Calculated properties

With r2SCAN, we obtain for an O atom (bonded to 1 In and 3 Ga; 3.73 Å from the defect) at interstitial H (charge +1; as a hydroxyl; nearest metals Zn at 2.4 Å, Ga at 2.5 Å, Ga at 2.5 Å, In at 2.7 Å and In at 2.8 Å) in a-In–Ga–Zn–O with cation ratio In:Ga:Zn = 1:4:1 (remark: not checked against measurements; a learned potential made the glass; without the cell's charged background, about 0.2 eV higher per unit of positive charge; with the core hole its sign may differ) an initial-state O 1s binding-energy shift (relative to its element's mean in the defect-free film) of 0.59 eV and an initial-state O 1s binding-energy shift (relative to the same atom without the defect) of 0.15 eV. With r2SCAN+rVV10, we obtain for SiH(NMe2)3 adsorbed on GaN(0001), with NH2 on three in four of the top Ga atoms and NH3 on the rest (molecular adsorbate, areal density 0.95 nm⁻²) (remark: the slab has an unscreened polarization field) a deformation energy of the surface of 0.01 eV, a deformation energy of the adsorbate of 0.04 eV, an interaction energy of the deformed adsorbate and surface of -0.66 eV and a nonlocal dispersion term of the adsorption energy of -0.46 eV. Calculations on the surface reaction RuCl* → Ru* + Cl* on the Al/Ru-terminated RuAl(110) surface with harmonic transition-state theory on RPBE//rev-vdW-DF2 yield a log10 of the forward rate constant in s⁻¹ (200 °C) of 4.3, a log10 of the forward rate constant in s⁻¹ (300 °C) of 5.7, a log10 of the forward rate constant in s⁻¹ (400 °C) of 6.7 and a log10 of the backward rate constant in s⁻¹ (300 °C, per site at unit coverages) of 10.8. Calculations on a free-standing (100) film of 6 cation layers cut from antipolar orthorhombic (Pbca) Hf0.5Zr0.5O2 (indexed on a 10.0 × 5.2 × 5.1 Å cell, Hf and Zr in alternate planes, with 2 HF taken up on each face per 27 Å² cell) with r2SCAN+rVV10 (remark: not checked against measurements) yield a surface energy (mean of both faces, relative to the crystal and free HF at 0 K) of -0.82 J/m², an energy relative to the bulk monoclinic (P21/c) phase and free HF at 0 K of -205.9 meV per cation and an energy of the crystal that it was cut from relative to the bulk monoclinic (P21/c) phase of 21.6 meV per cation. With harmonic transition-state theory on rev-vdW-DF2, we obtain for the reaction Pt(CH3)2(CO)2* → Pt(CH3)(CO)2* + CH3* on Si-terminated PtSi(011) (axes b < a < c) precovered with 3.8 N(CH3)2 per nm² (surface cell area 1.58 nm²) (remark: this method missed its lab check on clean surfaces' barriers; may be too fast, as any rise to the separated fragments isn't counted) a log10 of the forward rate constant in s⁻¹ (200 °C) of 8.3, a log10 of the forward rate constant in s⁻¹ (300 °C) of 9.1, a log10 of the forward rate constant in s⁻¹ (400 °C) of 9.7 and a log10 of the reaction probability per collision from the gas (300 °C, if the layer doesn't block it) of -4.4. Calculations on a substitutional Ce impurity at the Al site (Ce_{Al}) in 2H-AlN (neutral charge state, 1 unpaired electron, defect concentration 1 × 10²⁰ cm⁻³) with HSE06 (partly with r2SCAN force constants) + T-matrix and Boltzmann transport (remark: the same calculation in r2SCAN missed its lab check; leaves out scattering by the defect's spin or reorientation) yield a mean phonon-defect scattering rate from the force-constant change alone (2 THz) of 1.6 ns⁻¹, a mean phonon-defect scattering rate from the force-constant change alone (3 THz) of 11 ns⁻¹, a mean phonon-defect scattering rate from the force-constant change alone (4 THz) of 74 ns⁻¹, a mean phonon-defect scattering rate from the force-constant change alone (6 THz) of 200 ns⁻¹, a mean phonon-defect scattering rate from the force-constant change alone (8 THz) of 110 ns⁻¹ and a mean phonon-defect scattering rate from the force-constant change alone (12 THz) of 43 ns⁻¹. Calculations on one impact of a neutral 25 eV Ar atom on uncovered amorphous Al2O3 surface (normal-incidence trajectory aimed 0.1 Å off the highest atom (O), 0.10 Å from O at the top and 1.49 Å from Al at depth 0.5 Å below the top, slab at 0 K, depths from the highest host atom, positive downward) with r2SCAN molecular dynamics (remark: the total energy wasn't well conserved; one trajectory, not a mean; a learned potential made the glass) yield a gain in potential energy (at 62.6 fs) of 11.41 eV, a gain in potential energy (at 103.8 fs) of 13.98 eV, a gain in potential energy (at 146.3 fs) of 11.97 eV, a gain in potential energy (at 186.8 fs) of 11.75 eV, a gain in potential energy (at 261.4 fs) of 9.37 eV and a gain in potential energy (at 297.4 fs) of 8.83 eV. Calculations on the reaction in water in which H2O2 oxidizes the Si–H bond of SiH(SiH3)2–H (a molecular model of silicon) (stepwise oxidation mechanism, 6 additional explicit waters, etchant concentration 1 mol/L) with ωB97M-V/C-PCM//B3LYP-D4 (remark: this method missed its lab check) yield a Gibbs energy of the reactant complex relative to the separated reactants (25 °C) of 36.8 kJ/mol, a Gibbs energy of the first transition state relative to the separated reactants (Si-O forms, 25 °C) of 115.4 kJ/mol, a Gibbs energy of the intermediate relative to the separated reactants (adduct, 25 °C) of 101.1 kJ/mol, a Gibbs energy of the second transition state relative to the separated reactants (H-O forms, Si-H breaks, O-O breaks and H transfer, 25 °C) of 151.1 kJ/mol and a Gibbs energy of the product complex relative to the separated reactants (25 °C) of -380.0 kJ/mol. With HSE06, we obtain for a near-interface O vacancy in a-SiO2/β-Ga2O3(010) (2.4 Å into the β-Ga2O3 layer from interface 1, site with 4 gallium neighbours) (remark: one site in one model) a net spin moment (charge state +1) of 1 μB, a shortest distance across the vacancy, Ga-Ga (charge state +1) of 2.99 Å and a largest Hirshfeld spin of one atom, on Ga (charge state +1) of 0.31 μB. With HISS, we obtain for the vacancy–F complex (V_{In}–F_{i}) in bixbyite In2O3 (In site type: 6 × O at mean 2.19 Å, spin polarization 2 μB at q = 0 and 1 μB at q = -1) (remark: the same atoms are lower as another defect; one charge is never the lowest (negative U); such values missed their lab check) a vertical photoionization energy (electron release from charge -1) of 2.75 eV. With DD-PBE0 on HSE06 geometries, we obtain for C on O's site next to F on O's site in HfO2 (space group Pca21) (charge +2, spin 1/2, on the O site with 3 Hf at a mean 2.10 Å and the O site with 3 Hf at a mean 2.10 Å, about C1 symmetry, nucleus: O with 3 Hf at 2.04 to 2.12 Å, 2.71 Å from the atom with the most spin) (remark: the electron may be partly the host's own) an isotropic ¹⁷O hyperfine coupling a of -7.20 MHz, an axial ¹⁷O hyperfine coupling b (A∥ = a + 2b) of -3.23 MHz, a quadrupole coupling eQVzz/h of ¹⁷O of 1.85 MHz and a net spin on the atom (in its Voronoi cell) of 0.023 electrons. With r2SCAN, we obtain for interstitial H in a non-crystalline In-Ga-Sn mixed oxide (In:Ga:Sn = 4:1:1 by moles of metal) (q = -1, H attached to an O that binds Ga at 1.93 Å, In at 2.24 Å and In at 2.27 Å, with the second-nearest O 1.89 Å from H) (remark: a learned potential made the glass; this method's wavenumbers just missed their lab check) a harmonic O-H stretch wavenumber of 3321 cm-1, a O-H bond length of 0.987 Å and a Bader charge of H of 0.64 e.